Computed values

With PBE0-D3(BJ), we obtain for the gas-phase reaction SiH3N(C(CH3)(NCH3))(CH3) → SiHN(C(CH3)(NCH3))(CH3) + H2 (remark: the same calculation in ωB97M-V missed its lab check on main-group barriers) a ΔH‡ at 298 K for one step of 217.6 kJ/mol and a transition-state entropy relative to reactants at 298 K and 1 bar, one step of 5 J/(mol K).
With DLPNO-CCSD(T)/CBS//B3LYP-D4 plus ωB97M-V/SMD solvation, we obtain for the aqueous cleavage of the Si-Si bond of Si(OH)2F-SiH3 (a cluster model of silicon) by OH⁻ (3 further explicit waters, etchant at 1 mol/L, associative path) (remark: this method missed its lab check; the change with temperature is unreliable) a per-bond log10 TST rate (rate in s⁻¹) for 1 M etchant at T = 80 °C of 5.2.
Calculations on gaseous MnH (name: manganese monohydride) with binary-encounter-Bethe (BEB) theory on Hartree-Fock orbitals with an ωB97M-V threshold (remark: not checked against measurements; Hartree-Fock's electronic state may differ from DFT's; a ground state's spin is unsure) yield an electron-impact ionisation rate coefficient for Maxwellian electrons at kT = 2 eV of 8e-16 m³/s, an electron-impact ionisation rate coefficient for Maxwellian electrons at kT = 3 eV of 3.7e-15 m³/s, an electron-impact ionisation rate coefficient for Maxwellian electrons at kT = 5 eV of 1.5e-14 m³/s and an electron-impact ionisation rate coefficient for Maxwellian electrons at kT = 10 eV of 5.1e-14 m³/s.
With HSE06+rVV10 on r2SCAN+rVV10 geometries, we obtain for lone Na atom on a substrate-free pristine 1T-HfSe2 single layer (where it lands, in a periodic sheet of 48 atoms) (remark: the spin state depends on the k-mesh) a HOMO energy relative to the vacuum level on the atom's side of -4.30 eV and a lowest unoccupied level relative to vacuum on the atom side of -4.07 eV.
With r2SCAN+rVV10, we obtain for coherently strained Pb on Mo(100) a lattice mismatch strain with respect to the film's own fcc (100) (positive for a film in tension) of -10.3 %.
Calculations on substitutional tantalum on the zinc site in ZnTe with r2SCAN+rVV10 with HSE06 band edges (remark: a charge may not be stable) yield an upper limit of the stable charge-state range of 2 e.
Calculations on the vacancy-vacancy pair (V_O–V_O) in baddeleyite (ZrO2) (charge -1, spin 1/2, on the O site with 4 Zr at a mean 2.21 Å and the O site with 4 Zr at a mean 2.21 Å, about Ci symmetry, nucleus: Zr with 7 O at 2.05 to 2.28 Å, 4.07 Å from the atom with the most spin, mean of 2 alike) with PBEsol on HSE06 geometries (remark: not checked against measurements) yield a ⁹¹Zr quadrupole coupling constant CQ of -23.5 MHz.
With PBEsol on rescaled r2SCAN geometries, we obtain for an isolated 1.24 nm thick (100) slab of CoSi2 in Fm-3m, No. 225 (9 atomic layers, both faces Si-terminated, with 7.1 F atoms/nm² adsorbed in an ordered layer on the top face, 300 K, current along [001]) (remark: not checked against measurements) a ballistic conductance per unit width for a Fermi level shift of -0.2 eV of 12.9 G₀/nm, a ballistic conductance per unit width for a Fermi level shift of -0.1 eV of 12.6 G₀/nm, a ballistic conductance per unit width for a Fermi level shift of +0.1 eV of 12.2 G₀/nm and a ballistic conductance per unit width for a Fermi level shift of +0.2 eV of 10.9 G₀/nm.
With r2SCAN, we obtain for the 19 non-hydroxyl O atoms (those within 4 Å of the defect) at an O vacancy holding two H (charge +2; as one H on metal and a hydroxyl; the missing O was bonded to 2 In, 1 Ga and 1 Zn; nearest metals In at 1.6 Å, Ga at 2.4 Å, In at 2.5 Å, Zn at 2.8 Å and In at 3.7 Å) in amorphous In-Ga-Zn-O (In:Ga:Zn = 4:1:1) (remark: not checked against measurements; a learned potential made the glass; without the cell's charged background, about 0.2 eV higher per unit of positive charge) an average initial-state O 1s BE shift vs. the same atoms in the defect-free cell of 0.11 eV.
With HSE06, we obtain for Si dangling bond with two Si and one O back bonds near the interface of Si(001) with a Hf0.5Zr0.5O2/SiO2 stack (0.6 Å into the Si from interface 1, the upper (001) face of Si against SiO2) (remark: one site in one model) a total spin magnetisation in charge state +1 of 0.00 Bohr magnetons, a shortest bond distance from the Si atom, to a neighbouring O, charge state +1 of 1.606 Å and an IAO partial charge on Si (charge state +1) of 0.85 e.
Calculations on a free-standing GeO2(110) thin film (rutile, P42/mnm, 4 cation layers) (2×1 cell, with 5 H2O taken up on each face per 36 Å² cell) with one-shot HSE06 on r2SCAN+rVV10 orbitals and geometries (remark: not checked against measurements) yield an excess energy over bulk rutile (space group P42/mnm) and isolated H2O at 0 K of -203.4 meV per cation.
Calculations on an O atom (bonded to 1 In, 1 Ga and 2 Zn at 1.88 to 2.26 Å) in amorphous In-Ga-Zn-O (In:Ga:Zn = 1:1:2) (defect-free, quenched sample 6) with r2SCAN (remark: such values missed their lab check; a learned potential made the glass) yield a ¹⁷O quadrupole coupling C_Q (eQV_zz/h) of 2.58 MHz and a quadrupolar asymmetry of 0.72.
Calculations on polar Pca2₁ Hf0.5Zr0.5O2 with cation-site fractions of 12.5% Al and 12.5% Nb (stress-free, one quasi-random Hf12Zr12Al4Nb4O64 cell) with LDA yield a mean static k value at fixed strain of 24.9, a κ along the long axis a (static, fixed strain) of 20.1, an ε22(0), electronic plus ionic, at fixed strain of 27.3 and an εc at fixed strain (static, polar axis) of 27.2.
Calculations on an extra Mg atom in amorphous MgSiO3 (Fermi level at mid-gap) with PBEsol on r2SCAN geometries (remark: not checked against measurements; a learned potential made the glass) yield a most stable charge state of 2 e.
With r2SCAN+rVV10, we obtain for monoclinic (P21/c) ZrO2 with Si on 18.8% of the cation sites (stress-free, one quasi-random Zr26Si6O64 cell) (remark: the monoclinic phase is strongly distorted; a more distorted form of the stress-free monoclinic phase is lower) a monoclinic cell angle of 97.7 degrees and a volume per cation site of 33.72 Å3.
Calculations on Al(N(CH3)2)2Cl/Al3Ti(110) (Al-terminated) with RPBE//rev-vdW-DF2 (remark: the same calculation in rev-vdW-DF2 missed its lab check) yield an adsorbate binding energy (negative = attractive) of -1.31 eV and an E_f [Al(s)/CH4(g)/NH3(g)/HCl(g)/H2(g) references] of 1.88 eV.
Calculations on BaRhGe3 in I4mm, No. 107 (r2SCAN structure) with r2SCAN + Boltzmann transport with a constant relaxation time (remark: this method missed its lab check on Hall coefficients for a constant mean free path; a component's sign depends on the scattering that is assumed) yield an ordinary RH at 295 K (H ∥ a, low-field limit, negative if electron-like) of 2.44 ×10⁻¹⁰ m³/C, a normal Hall coefficient at 295 K in a weak magnetic field parallel to c (negative for n-type conduction) of 2.84 ×10⁻¹⁰ m³/C and an orientationally averaged weak-field ordinary Hall coefficient at 295 K of 2.57 ×10⁻¹⁰ m³/C.
With RPBE + harmonic transition-state theory on rescaled rev-vdW-DF2 geometries and vibrations, we obtain for nitrogen outdiffusion at the iridium (111) surface (1.7 N atoms/nm², from its most stable site up to 2.15 Å deep to that on the surface) a log10 of the rate coefficient in 1/s at 200 °C of 12.4, a log10 of the rate coefficient in 1/s at 300 °C of 12.6 and a log10 of the rate coefficient in 1/s at 400 °C of 12.7.
Calculations on iPrOH adsorbed on bare β-Ga2O3(010) (coverage 0.73 per nm², intact) with RPBE-D3//r2SCAN+rVV10 (remark: the surface is metastable, as it has a lower form) yield an electronic adsorption energy ΔE_ads, exothermic negative of -1.67 eV.
Calculations on the reaction H(surface) + HF(g) → F(surface) + H2(g) on Si(111):H (one H per top Si atom) after 7.8 nm⁻² of the H is displaced by F (1.15 nm² cell) with rev-vdW-DF2//r2SCAN+rVV10 (remark: r2SCAN+rVV10 missed its lab check on metals) yield a mean differential reaction energy over the range from zero to this coverage of -0.93 eV and an interval-averaged reaction energy (coverage from 5.2/nm² to the current coverage) of -0.88 eV.
With r2SCAN, we obtain for substitutional carbon on the phosphorus site in GaP (charge -1) a distance between C and its 4 nearest Ga neighbours of 2.04 Å and a k_stretch(C–Ga) for the 4 nearest Ga atoms of 7.7 eV/Å².
With r2SCAN on r2SCAN+rVV10 geometries, we obtain for Te on the Hf sublattice at the 180° domain boundary on (010) in polar orthorhombic Hf0.5Zr0.5O2 (Pca2_1, No. 29) (with the tetragonal pattern reversed and the polar layers in register, which is locally Pbca, cations ordered in planes that alternate along c, charge 0, defect at (0, 0, 0) of the non-polar parent's cell, one defect per 53 Å² of wall) (remark: not checked against measurements) a defect–domain-wall binding energy (positive = attractive) of 0.033 eV and a magnitude of the energy change of the defect from one domain to the other of 0.001 eV.
Calculations on the reaction SiF4(g) → SiF3* + F* (dissociative adsorption; SiF3 goes to the C atom and F to the Si atom) at an atom of a step's edge and a top atom bonded to it (bare C and bare Si) on otherwise H-passivated 4H-SiC(0001) surface with bilayer-high steps (2.62 nm² cell) with transition-state theory on HSE06-D3(BJ)//r2SCAN+rVV10 (remark: r2SCAN+rVV10 missed its lab check on barriers) yield a log10 of the gas-surface reaction rate in s⁻¹ per free site at a reactant gas pressure of 1 Torr and 1100 °C of 2.9, a log10 of the gas-surface reaction rate in s⁻¹ per free site at a reactant gas pressure of 1 Torr and 1350 °C of 2.9, a log10 of the gas-surface reaction rate in s⁻¹ per free site at a reactant gas pressure of 1 Torr and 1600 °C of 2.8 and a log k (base 10, s⁻¹) referenced to the adsorbed state, T = 1100 °C of 11.4.
Calculations on the aqueous cleavage of the Si-O bond of Si(CH3)2(OSi(CH3)3)-OSi(CH3)3 by OH⁻ (3 further explicit waters, etchant at 1 mol/L, associative path) with ωB97M-V/C-PCM//B3LYP-D4 (remark: this method missed its lab check; in ωB97M-V/SMD it lies below a neighboring minimum, so is no barrier from that side) yield a relative Gibbs energy of TS1 (Si-O formation, 25 °C, separated reactants taken as zero) of 82.7 kJ/mol.
Calculations on Co(CO) adsorbed on Co/Si-terminated CoSi(100) precovered with 12.8 Si per nm² (1.17 nm² cell) with r2SCAN+rVV10//rev-vdW-DF2 (remark: the same calculation in rev-vdW-DF2 missed its lab check on clean surfaces; the slab's lower magnetic state isn't used) yield an energy of formation from Co(s), CH4(g), H2O(g) and H2(g) of 1.12 eV.
Calculations on Fe on Ga's site next to a vacancy of N in wurtzite GaN in P63mc (charge +3, spin 5/2, about C3v symmetry) with HSE06 yield a total spin-up minus spin-down population of the Fe atoms of 4.08 electrons, a total spin-up minus spin-down population of the Ga atoms of 0.10 electrons and a total spin-up minus spin-down population of the N atoms of 0.82 electrons.
With optB88-vdW//r2SCAN+rVV10, we obtain for the reaction N-H* + Hf(NMe2)4 → N-Hf(NMe2)3* + HNMe2 (Hf(NMe2)4 = tetrakis(dimethylamido)hafnium) at a full inhibitor layer of trichloro(propyl)silane (bound by Si(nPr)Cl3 + H* → SiC3H7Cl2* + HCl; 2.6 per nm²) on amorphous Si3N4 with surface densities of 4.3 NH2 and 4.3 NH per nm² (1.16 nm² cell) (remark: not checked against measurements; an unconfirmed saddle; its edge-sharing tetrahedra may be unusually reactive; one patch of a glass that a learned potential made; the slab has a lower form) a transition-state energy relative to the separated reactants of 1.47 eV, an ETS − EIS, with the adsorbed state as initial state (IS) of 2.56 eV and a shift of the transition-state energy by the inhibitor, inhibited less uninhibited surface, each at its best site of 2.41 eV.
Calculations on Al:Hf0.5Zr0.5O2, tetragonal P42/nmc, 6.25% cation-site substitution with 1.56% compensating and 3.12% additional uncompensated O-site vacancies (stress-free, one quasi-random Hf15Zr15Al2O61 cell) with PBEsol (remark: the same calculation in r2SCAN+rVV10 missed its lab check; the cell is held, and may deform if free; functionals disagree widely) yield a mean static k value at fixed strain of 79.3, a smallest principal component of the clamped static dielectric tensor of 20.2, a median principal value of the static relative permittivity tensor, constant strain of 67.8 and a maximum principal value of the clamped static dielectric tensor (constant strain) of 150.0.
Calculations on CaCu5-type LaCu5 (r2SCAN structure) with r2SCAN with spin–orbit coupling + Boltzmann transport with a constant relaxation time (remark: the same calculation in r2SCAN missed its lab check on Hall coefficients for a constant mean free path; a component's sign depends on the scattering that is assumed; so anisotropic that a polycrystal's value can lie far from the mean) yield an ordinary RH at 295 K (H ∥ a, low-field limit, negative if electron-like) of 0.506 ×10⁻¹⁰ m³/C, a normal Hall coefficient at 295 K in a weak magnetic field parallel to c (negative for n-type conduction) of -10.5 ×10⁻¹⁰ m³/C and an orientationally averaged weak-field ordinary Hall coefficient at 295 K of -3.15 ×10⁻¹⁰ m³/C.
With PBEsol on rescaled r2SCAN geometries, we obtain for an excess hydrogen atom in a-WN (in one cell, at the most stable site, with nearby atoms N 1.03, N 2.32, N 2.38 Å away, without zero-point energy) (remark: not checked against measurements; a learned potential made the glass) a solution energy per atom at the energetically most favourable site, relative to H2(g) of -0.43 eV.
With ωB97M-V//ωB97X-D3(BJ), we obtain for the gas-phase dissociation GeCl(OMe) → GeCl + OCH3 (remark: not checked against measurements) a D_0 of 3.87 eV.
Calculations on an O atom (bonded to 3 In at 2.08 to 2.19 Å) in In2O3 in the amorphous state (defect-free, quenched sample 3) with LAK on r2SCAN geometries (remark: such values missed their lab check; a learned potential made the glass) yield a ¹⁷O quadrupole coupling C_Q (eQV_zz/h) of 3.94 MHz.